MoHfGaAlO8 (space group Cm) | SCAN (remark: doubtful: it includes the strain energy of another functional's geometry) | energy of mixing from Ga2HfMoO8 and Al2HfMoO8 in the Cm structure 2.374 meV/atom